DFT results

Within DFT-r2SCAN, the (112) surface of Li4Zn5Ga2SiAs8 [P-42m] (remark: may be polar) is found to have a surface energy per unit area of 0.76 J/m².
Sr₂HfZrO₆ [R3̄, rhombohedral] was studied in PBE0, where its theoretical band gap equals 6.27 eV.
A (001)-oriented surface of Li₇AlNb₂O₁₀ [P1̄, triclinic] was studied in DFT-r2SCAN, where its surface energy per unit area equals 0.78 J/m².
KTaO₂ [P6₃/mmc, hexagonal] was studied in DFT-HSE06, where its atomic volume equals 12.5 Å3/atom.